| Crystal | Space group | Functional | Result |
|---|---|---|---|
| In2 Nb4 Ta5 | C2/m, no. 12 | r2SCAN | average Ta Bader charge 0.06 e; average Nb Bader charge 0.23 e; average In Bader charge -0.61 e |
| Zr2IrSi | Amm2 | r2SCAN | average Zr Bader charge 1.63 e; average Ir Bader charge -2.10 e; average Si Bader charge -1.16 e |
| O1 P1 S3 Tl3 | P6_3, no. 173 | r²SCAN+rVV10 | average Tl Bader charge 0.65 e; average P Bader charge 2.28 e; average O Bader charge -1.48 e; average S Bader charge -0.91 e |
| Ag1 La1 Sr1 Te3 | Pnma, no. 62 | r²SCAN+rVV10 | average Ag Bader charge -0.04 e; average Sr Bader charge 1.50 e; average La Bader charge 1.74 e; average Te Bader charge -1.07 e |
| Cs2 F6 K1 W1 | R-3m, no. 166 | r²SCAN+U | average Cs Bader charge 0.93 e; average K Bader charge 0.87 e; average W Bader charge 2.18 e; average F Bader charge -0.82 e |
| Cs3 H7 W1 | Fmm2, no. 42 | r2SCAN | average Cs Bader charge 0.80 e; average W Bader charge 1.46 e; average H Bader charge -0.55 e |
| F1 Mo2 O7 Sc1 | P2/c, no. 13 | r2SCAN | average Sc Bader charge 2.24 e; average Mo Bader charge 2.84 e; average O Bader charge -1.02 e; average F Bader charge -0.77 e |
| Cs1 O8 Rh1 S2 | P-3, no. 147 | r2SCAN | average Cs Bader charge 0.93 e; average Rh Bader charge 1.58 e; average S Bader charge 4.06 e; average O Bader charge -1.33 e |
| MoIr2 | Pnma | r2SCAN | average Mo Bader charge 1.06 e; average Ir Bader charge -0.53 e |
| K2NiF4-type K2ZnF4 | - | r2SCAN | average K Bader charge 0.89 e; average Zn Bader charge 1.50 e; average F Bader charge -0.82 e |
| Br6 I2 Tl1 | C2/c, no. 15 | r²SCAN+rVV10 | average Tl Bader charge 1.13 e; average I Bader charge 0.40 e; average Br Bader charge -0.32 e |
| B3 Mo1 V1 | Cmcm, no. 63 | r2SCAN | average V Bader charge 1.32 e; average Mo Bader charge 0.71 e; average B Bader charge -0.68 e |
| Cl4 V1 Zn1 | P2/m, no. 10 | r²SCAN+U+rVV10 | average Zn Bader charge 1.21 e; average V Bader charge 1.44 e; average Cl Bader charge -0.66 e |
| Ag1 B1 Zr1 | R3m, no. 160 | r2SCAN | average Zr Bader charge 1.39 e; average Ag Bader charge -0.46 e; average B Bader charge -0.93 e |
| LaRh2Sn2 | I4/mmm | r2SCAN | average La Bader charge 1.57 e; average Rh Bader charge -0.79 e; average Sn Bader charge 0.01 e |
| Cu1 Mn4 Ni1 Se8 | F-43m, no. 216 | r2SCAN | average Cu Bader charge 0.49 e; average Ni Bader charge 0.53 e; average Mn Bader charge 1.18 e; average Se Bader charge -0.71 e |
| Ir1 La7 Rh4 | Cm, no. 8 | r2SCAN | average La Bader charge 1.24 e; average Rh Bader charge -1.70 e; average Ir Bader charge -1.86 e |
| Ag1 Bi1 Pd4 | C2/m, no. 12 | r2SCAN | average Pd Bader charge -0.18 e; average Ag Bader charge 0.10 e; average Bi Bader charge 0.64 e |
| B3 W1 Y1 | P2_1/m, no. 11 | r2SCAN | average Y Bader charge 1.52 e; average W Bader charge 0.74 e; average B Bader charge -0.75 e |
| Cs1 Rh3 S5 | C2/m, no. 12 | r2SCAN | average Cs Bader charge 0.80 e; average Rh Bader charge 0.61 e; average S Bader charge -0.53 e |
| Al2 B28 Sc1 | P1, no. 1 | r2SCAN | average Sc Bader charge 1.75 e; average Al Bader charge 2.22 e; average B Bader charge -0.22 e |
| Al1 Zr3 | P6_3/mmc, no. 194 | r2SCAN | average Zr Bader charge 0.40 e; average Al Bader charge -1.19 e |
| Al2 O9 Sr4 Tl1 | I4/mmm, no. 139 | r2SCAN | average Tl Bader charge 1.44 e; average Sr Bader charge 1.59 e; average Al Bader charge 2.57 e; average O Bader charge -1.44 e |
| C1 Ir1 La2 Zn1 | P4/mmm, no. 123 | r2SCAN | average La Bader charge 1.48 e; average Ir Bader charge -0.79 e; average Zn Bader charge -0.89 e; average C Bader charge -1.29 e |
| Pa1 Se5 Tl5 | C2/m, no. 12 | r²SCAN+rVV10 | average Tl Bader charge 0.52 e; average Pa Bader charge 2.13 e; average Se Bader charge -0.94 e |
| C2 Pt1 Ta4 | Cmcm, no. 63 | r2SCAN | average Ta Bader charge 1.52 e; average Pt Bader charge -1.95 e; average C Bader charge -2.07 e |
| C12H13F3N2O4 | P2_1, no. 4 | r²SCAN+rVV10 | average C Bader charge 0.49 e; average H Bader charge 0.20 e; average O Bader charge -1.22 e; average N Bader charge -0.78 e; average F Bader charge -0.68 e |
| C1 Fe1 Pd1 Sc2 | P4/mmm, no. 123 | r2SCAN | average Sc Bader charge 1.65 e; average Fe Bader charge 0.15 e; average Pd Bader charge -1.58 e; average C Bader charge -1.88 e |
| V2MoRh9 | R3m | r2SCAN | average V Bader charge 1.29 e; average Mo Bader charge 1.02 e; average Rh Bader charge -0.40 e |
| Ba2 Cl4 Cu4 O11 Te4 | P-1, no. 2 | r²SCAN+U | average Ba Bader charge 1.67 e; average Cu Bader charge 0.93 e; average Te Bader charge 2.34 e; average Cl Bader charge -0.70 e; average O Bader charge -1.24 e |
| Ni1 O4 S1 | Pnma, no. 62 | r²SCAN+U | average Ni Bader charge 1.46 e; average S Bader charge 4.10 e; average O Bader charge -1.39 e |
| Al3 Fe1 Ru2 | P4/mmm, no. 123 | r2SCAN | average Fe Bader charge -0.85 e; average Ru Bader charge -2.40 e; average Al Bader charge 1.89 e |